Simulation summary

lutetium palladium telluride (Lu7Pd2Te2) [Imm2, orthorhombic], r2SCAN-optimized geometry with lattice parameters a < c < b
functional: PBEsol + Boltzmann transport with a constant mean free path
remark: the same calculation in r2SCAN missed its lab check; so anisotropic that a polycrystal's value can lie far from the mean
ordinary weak-field Hall coefficient at 295 K (negative if electron-like) (field along a): 4.26 ×10⁻¹⁰ m³/C
ordinary weak-field Hall coefficient at 295 K (negative if electron-like) (field along b): -4.73 ×10⁻¹⁰ m³/C
ordinary weak-field Hall coefficient at 295 K (negative if electron-like) (field along c): -6.97 ×10⁻¹⁰ m³/C
ordinary weak-field Hall coefficient at 295 K (negative if electron-like) (averaged over directions): -2.48 ×10⁻¹⁰ m³/C

Nb7B4C4 [Immm], r2SCAN structure, axes a < b < c
functional: r2SCAN + Boltzmann transport with a constant relaxation time
remark: this method missed its lab check on Hall coefficients for a constant mean free path; so anisotropic that a polycrystal's value can lie far from the mean
ordinary weak-field Hall coefficient at 295 K (negative if electron-like) (field along a): -5.86 ×10⁻¹⁰ m³/C
ordinary weak-field Hall coefficient at 295 K (negative if electron-like) (field along b): -6.21 ×10⁻¹⁰ m³/C
ordinary weak-field Hall coefficient at 295 K (negative if electron-like) (field along c): -4.36 ×10⁻¹⁰ m³/C
ordinary weak-field Hall coefficient at 295 K (negative if electron-like) (averaged over directions): -5.48 ×10⁻¹⁰ m³/C